DFT results

| Formula | System | Functional | Remark | Result |
|---|---|---|---|---|
| missing oxygen atom in amorphous In-Ga-Zn oxide with In, Ga and Zn in the atomic ratio 2:1:2 | 161-atom supercell, sample 4 | DD-PBE0 | a learned potential made the glass; not checked against measurements; corrected for the glass's own relaxation | transition level below conduction band (+2/0, between each charge's most stable site) 0.11 eV |
| amorphous SiO2 with 4.1 OH per nm² | reaction O-[C3H9Si]* + HfCp2Me2 → O-Hf(C5H5)2Me* + [C3H9Si]Me (HfCp2Me2 = bis(cyclopentadienyl)dimethylhafnium) at a full inhibitor layer of (dimethylamino)trimethylsilane (bound by SiMe3(NMe2) + H* → SiC3H9* + C2H7N; 2.8 per nm²), less one molecule per cell,, 1.45 nm² cell | ωB97M-V//r2SCAN+rVV10 | not checked against measurements; one patch of a glass that a learned potential made; the slab has a lower form | reaction energy (from the separated reactants to the adsorbed products) -0.44 eV |
| gas-phase abstraction Ir(MeCp)(chd) + CH3 → Ir(cyclo[C(CH2)CHCHCHCH])(chd) + CH4 | chd: 1,3-cyclohexadiene | ωB97X-D3(BJ) | - | reaction entropy at 298 K and 1 bar -7.9 J/(mol K); zero-point contribution to the reaction enthalpy 3.6 kJ/mol |
| amorphous InGaZnO4 of low density (4.75 g/cm³) | O atom (neighbours Ga at 1.91 Å (which has 4 O), Zn at 2.07 Å (4 O), Zn at 2.09 Å (4 O), Zn at 2.12 Å (4 O)), defect-free, quenched sample 1, 1 eV broadening, energy scale calibrated to ZnO's measured peak | LAK with a full core hole on r2SCAN geometries | such values missed their lab check; a learned potential made the glass | onset of the O K-edge absorption (where the cross-section reaches 0.25 Mb) 531.88 eV; centroid of the O K-edge absorption (over 528 to 548 eV) 538.17 eV; peak energy of the O K-edge absorption (1st of 2 peaks) 533.9 eV; peak energy of the O K-edge absorption (2nd of 2 peaks) 538.9 eV |
| gaseous Rh(MeCp)(C2H4)2 | name: bis(ethylene)(methylcyclopentadienyl)rhodium | ωB97X-D3(BJ) | - | zero-point energy 6.075 eV |
| gas-phase dissociative ionization e⁻ + AlMeEt → AlEt⁺ + CH3 + 2 e⁻ | - | CCSD(T)//ωB97X-D3(BJ) | not checked against measurements | thermochemical threshold energy at 0 K 9.43 eV |
| H-decorated O vacancy near the interface of amorphous Al₂O₃ on amorphous InGaZnO₄ | 1.2 angstroms inside the Al₂O₃ (amorphous) from interface 1 | r²SCAN | one site in one model; a metastable level in HSE06; the glass itself may hold the carrier; the passivant doesn't stay bonded at the defect; includes a wider rearrangement of the stack; the same calculation in HSE06 missed its lab check | transition level above valence band of amorphous InGaZnO4 (+2/+1) 1.09 eV |
| bare Ru(0001) slab | reaction Ru(acac)2(CO)2 → Ru(acac)2(CO)* + CO* (Ru(acac)2(CO)2 = bis(acetylacetonato)dicarbonylruthenium) at a full inhibitor layer of (dimethylamino)trimethylsilane (bound by SiMe3(NMe2) → SiC5H14N* + ½ H2; 1.9 per nm²), 1.57 nm² slab cell, gas phase at 10 Pa | transition-state theory on rev-vdW-DF2//r2SCAN+rVV10 | not checked against measurements; a lower path may exist; from a constrained structure, not a true saddle; the inhibitors move aside, over an unknown barrier; the product can fall back, so it assumes a further step that takes 1 s; the top may be a constrained point on the way into the layer; with estimated vibrations | log10 of the net rate per site in s⁻¹, ignoring competing reactions (150 °C) -6.6; log10 of the net rate per site in s⁻¹, ignoring competing reactions (250 °C) -6.8; log10 of the net rate per site in s⁻¹, ignoring competing reactions (350 °C) -8.2 |